Simulation summary

formula  symmetry  case  method  remark  surface energy [J/m²]
Ca2Ir(211) surface  Fm-3m, no. 225  -  DFT-r2SCAN  -  0.82
SrCo2Al9  P6/mmm  (20-21) surface, no spin  DFT-r2SCAN  -  1.41
KNbTeO6  P-31c  (0001) surface  DFT-r2SCAN  may be polar  0.79
CuCd2InSe4(31-1) surface  Cm, no. 8  -  r²SCAN+rVV10  -  0.53
Zr6ON2(103) surface  Pnnm, no. 58  -  DFT-r2SCAN  -  2.02
Ca2TaMoO6(101) surface  P21/m, no. 11  -  r²SCAN+U+rVV10  -  1.72
Lu7Bi8ZrO32(111) surface  I222, no. 23  -  DFT-r2SCAN  -  0.93
Sc3ZrO(42-1) surface  Cm, no. 8  -  r²SCAN+rVV10  -  1.65
tetragonal Fe2B(110) surface  I4/mcm, no. 140  -  DFT-r2SCAN  -  3.05
ordered Mg0.5Hg0.5SnP2(100) surface  I-4, no. 82  -  r²SCAN+rVV10  -  0.80
MgGa2SnAs4(110) surface  I-4, no. 82  -  r²SCAN+rVV10  may be polar  0.83
Mg2Zr5O12  P1  (111) surface  DFT-r2SCAN  -  1.13
Ta2B  I4/mcm  (312) surface  DFT-r2SCAN  -  3.39
WAl5(30-34) surface  P6322, no. 182  -  DFT-r2SCAN  -  1.75
La3Zn4Ga4(107) surface  Immm, no. 71  -  DFT-r2SCAN  -  1.06
ordered CuGaTe0.5Se1.5(110) surface  C2, no. 5  -  DFT-r2SCAN  -  0.44
Cu2HgSnTe4(110) surface  I-42m, no. 121  -  r²SCAN+rVV10  -  0.47
HgCd3Te4  I-42m  (110) surface  r²SCAN+rVV10  -  0.34
HfTeO5  C2/c  (11-2) surface  DFT-r2SCAN  -  0.96
antiperovskite Ca3PbO(211) surface  -  -  r²SCAN+rVV10  -  1.08
Tl24HgZn7Cl40  I-4m2  (100) surface  DFT-r2SCAN  -  0.17
LaNi4Cu(21-30) surface  P-6m2, no. 187  -  DFT-r2SCAN  -  1.83
Sc2Co3Ge5  Cmc21  (061) surface, no spin  DFT-PBEsol  -  1.55
ZrGaAl2  I4/mmm  (001) surface  DFT-r2SCAN  -  1.70